Simulation summary

We ran GGA-PBEsol on the (101) surface of TiTaFeCoAs2 [Pmn2_1, orthorhombic] (spin polarization neglected) (remark: may be polar) and found that its surface energy is 2.26 J/m2. When the (111) surface of indium(I) iodide [Cmcm, orthorhombic] is calculated with r²SCAN+rVV10, the surface energy is 0.22 J/m2. We ran r²SCAN on the (0001) surface of MgMoN2 [P6_3/mmc, hexagonal] and found that its surface energy is 2.76 J/m2. When the (110) surface of Li2Mg11Cd4Ge2Te18 [C222, orthorhombic] is calculated with r²SCAN, the surface energy is 0.27 J/m2. When the (001) surface of ScGe5 [Cmcm, orthorhombic] is calculated with r²SCAN, the surface energy is 0.82 J/m2. We ran r²SCAN on the (010) surface of CuVS3 [C222_1, orthorhombic] and found that its surface energy is 0.05 J/m2. We ran LDA on the (10-2) surface of Y4Hf5N10 [P2/m] and found that its surface energy is 1.59 J/m2. We ran r²SCAN+rVV10 on the (130) surface of CuMg3AlTe5 [P1, triclinic] and found that its surface energy is 0.53 J/m2. When the (001) surface of Pt3Rh6Se16 [P-1, triclinic] is calculated with r²SCAN+rVV10, the surface energy is 0.45 J/m2. When the (10-12) surface of Sc2HfCO2 [P6_3/mmc, hexagonal] is calculated with r²SCAN, the surface energy is 1.64 J/m2. When the (010) surface of wurtzite-stannite copper zinc silicon sulfide is calculated with r²SCAN, the surface energy is 0.29 J/m2. We ran r²SCAN on the (110) surface of Zr6Zn7Al13 [Cmmm, orthorhombic] and found that its surface energy is 1.70 J/m2. We ran r²SCAN+rVV10 on the (100) surface of SiC2H4F4 [P-1, triclinic] and found that its surface energy is 0.09 J/m2. When the (411) surface of Co5Pt4 [I4/mmm] is calculated with r²SCAN, the surface energy is 2.00 J/m2. We ran r²SCAN on the (10-11) surface of Be5Se3F10 [R-3, rhombohedral] (remark: perhaps lowered by a distortion) and found that its surface energy is 0.41 J/m2. When the (012) surface of YBi2Cu3O3Se3 [Pmmn] is calculated with r²SCAN, the surface energy is 0.54 J/m2. When the (130) surface of Mg5InAl9Te20 [I-4, tetragonal] is calculated with r²SCAN+rVV10 (remark: may be polar), the surface energy is 0.58 J/m2. When the (111) surface of iron(II) oxide [C2/c, monoclinic] is calculated with r²SCAN, the surface energy is 0.23 J/m2. When the (0001) surface of Hf2Bi2N [R-3m, rhombohedral] is calculated with vdW-DF-cx, the surface energy is 0.22 J/m2. We ran r²SCAN on the (010) surface of MgPtGa2 [Cmcm, orthorhombic] and found that its surface energy is 1.11 J/m2. When the (011) surface of Cu6Se3S [Cmm2] is calculated with r²SCAN, the surface energy is 0.46 J/m2. We ran r²SCAN+rVV10 on the (100) surface of Cs2Hg2I4Br2·H2O [Pc, monoclinic] and found that its surface energy is 0.20 J/m2. When the (110) surface of Heusler Rh2MnSn [Fm-3m, cubic] is calculated with r²SCAN, the surface energy is 1.56 J/m2. When the (0001) surface of InAlS3 [P6_1, hexagonal] is calculated with r²SCAN (remark: perhaps lowered by a distortion), the surface energy is 0.56 J/m2.